Relaxed structures from a DFT study of Y on Mg's site in MgZn3Se4 (P-43m)

They can include metastable forms and reference structures, such as a clean host or a free molecule. Learned potentials proposed many of the starting structures, and made any amorphous part.

A periodic cell (Mg5Se24YZn18, charge -1), relaxed in DD-RSH-CAM with forces of up to 0.13 eV/Å left:
48
Lattice="-5.7376 -5.7376 5.7376 -5.7376 5.7376 5.7376 -5.7376 0 -11.4751" pbc="T T T"
Se -7.124 1.527 -7.214
Zn -9.166 -3.366 -6.267
Mg -11.43 0.087 -5.776
Mg -5.846 -0.051 -5.701
Zn -8.556 2.839 -5.721
Se -7.324 -1.552 -4.375
Se -12.833 -1.495 -4.372
Se -9.987 1.503 -4.256
Se -9.893 -4.236 -3.994
Zn -14.215 0.002 -2.967
Zn -3.047 -0.043 -2.972
Zn -5.842 -2.799 -2.913
Zn -8.525 -0.025 -2.922
Zn -11.434 2.919 -2.867
Zn -11.406 -2.745 -2.779
Se -4.361 -1.446 -1.464
Se -12.835 1.437 -1.519
Se -7.19 1.47 -1.459
Se -7.182 -4.218 -1.38
Se -9.963 -1.352 -1.389
Se -10.023 4.28 -1.388
Zn -8.615 2.834 0.014
Zn -8.561 -2.765 0.089
Mg -5.82 -0.037 0.054
Mg -11.458 0.057 0.06
Se -10.098 -4.249 1.379
Se -1.452 -1.429 1.445
Se -4.292 1.523 1.353
Se -12.94 -1.43 1.482
Se -10.017 1.501 1.52
Se -7.22 4.292 1.458
Se -7.1 -1.532 1.585
Zn -8.544 -0.018 2.801
Zn -2.816 0.181 2.785
Zn -5.755 2.831 2.818
Zn -11.469 -2.864 2.874
Zn -14.259 -0.042 3.041
Zn -5.197 -3.361 3.429
Se -7.479 -4.227 4.124
Se -10.07 -1.362 4.235
Se -4.195 -1.169 4.195
Se -7.21 1.506 4.262
Y -5.6 -5.487 5.588
Zn -8.677 -2.754 5.674
Zn -8.618 2.93 5.682
Mg -11.488 0.042 5.769
Se -9.914 1.435 7.118
Se -9.896 -1.553 9.892

A periodic cell (Mg5Se24YZn18, charge -3), relaxed in DD-RSH-CAM:
48
Lattice="-5.7376 -5.7376 5.7376 -5.7376 5.7376 5.7376 -5.7376 0 -11.4751" pbc="T T T"
Se -7.134 1.63 -7.128
Zn -9.246 -3.285 -6.282
Mg -5.885 -0.033 -5.73
Zn -8.634 2.912 -5.714
Se -12.735 -1.373 -4.358
Se -12.747 4.026 -4.394
Se -7.269 -1.559 -4.325
Se -9.95 1.393 -4.315
Se -4.439 1.494 -4.339
Se -9.854 -4.168 -3.947
Zn -14.252 -0.04 -2.953
Zn -8.519 -0.048 -2.913
Zn -3.093 0.025 -2.914
Zn -11.404 2.719 -2.864
Zn -5.812 -2.802 -2.84
Zn -11.416 -2.709 -2.756
Se -12.902 1.4 -1.455
Se -7.246 1.498 -1.486
Se -4.336 -1.445 -1.383
Se -10.077 4.241 -1.411
Se -7.175 -4.242 -1.333
Se -9.944 -1.335 -1.336
Zn -8.64 2.849 0.035
Zn -8.588 -2.808 0.126
Mg -11.492 0.041 0.099
Mg -5.868 0.02 0.05
Se -4.62 1.705 1.342
Se -7.14 -1.504 1.542
Se -12.985 -1.411 1.528
Se -10.039 1.499 1.535
Se -7.336 4.369 1.471
Zn -2.414 0.387 2.347
Zn -8.642 -0.101 2.844
Zn -11.459 -2.782 2.937
Zn -5.885 2.957 2.912
Zn -14.302 -0.019 3.068
Zn -5.216 -3.225 3.416
Se -3.928 -1.05 3.92
Se -7.511 -4.052 3.968
Se -7.247 1.431 4.242
Se -10.008 -1.459 4.312
Mg -5.555 0 5.491
Y -5.829 -5.3 5.714
Mg -11.458 -0.061 5.742
Zn -8.618 2.799 5.727
Zn -8.061 -3.514 6.397
Se -9.983 1.39 7.165
Se -9.998 -1.439 9.971

A periodic cell (Mg5Se24YZn18, charge -2, net moment 1 μB), relaxed in DD-RSH-CAM:
48
Lattice="-5.7376 -5.7376 5.7376 -5.7376 5.7376 5.7376 -5.7376 0 -11.4751" pbc="T T T"
Se -9.871 -1.125 -7.273
Se -7.168 1.586 -7.211
Zn -9.232 -3.376 -6.221
Mg -11.412 0.114 -5.791
Mg -5.903 -0.038 -5.743
Zn -8.594 2.909 -5.714
Se -7.306 -1.55 -4.344
Se -12.803 -1.363 -4.279
Se -12.921 4.238 -4.277
Se -9.975 1.512 -4.249
Se -9.888 -4.236 -3.951
Zn -3.076 -0.082 -3.064
Zn -5.829 -2.808 -2.891
Zn -14.285 0.032 -2.883
Zn -8.532 -0.027 -2.918
Zn -11.406 -2.726 -2.786
Zn -11.448 2.873 -2.841
Se -4.336 -1.439 -1.463
Se -7.198 1.488 -1.49
Se -7.148 -4.251 -1.362
Se -9.942 -1.356 -1.367
Se -12.868 1.449 -1.442
Se -10.038 4.264 -1.376
Mg -5.829 -0.004 0.016
Zn -8.627 2.799 0.02
Zn -8.549 -2.797 0.098
Mg -11.459 0.042 0.078
Se -10.151 -4.253 1.341
Se -4.384 1.535 1.398
Se -7.224 4.274 1.412
Se -7.109 -1.489 1.533
Se -12.917 -1.433 1.525
Se -10.014 1.469 1.55
Zn -2.777 0.221 2.705
Zn -11.388 -2.82 2.931
Zn -8.582 -0.095 2.868
Zn -5.772 2.896 2.873
Zn -14.261 -0.046 3.054
Zn -5.176 -3.31 3.42
Se -7.49 -4.157 3.822
Se -7.226 1.5 4.254
Se -9.919 -1.511 4.367
Y -5.865 -5.298 5.662
Mg -11.413 -0.037 5.724
Zn -8.615 2.898 5.698
Zn -8.236 -3.169 5.977
Se -9.94 1.434 7.127
Se -9.999 -1.453 9.992
